First-principles data

SiH2Cl2 adsorbed on Si-terminated NiSi2(111) precovered with 15.6 Si per nm², 1.15 nm² cell / rev-vdW-DF2 / adsorbate Cl–Si bond length: 2.06 Å / longest intra-adsorbate Si-H bond length: 1.49 Å
SiH2Cl2 adsorbed on Si-terminated IrSi(011) (axes b < a < c) precovered with 4.4 PF3 per nm², 1.57 nm² cell / rev-vdW-DF2 / adsorbate Cl–Si bond length: 2.06 Å / adsorbate Si–H bond length: 1.48 Å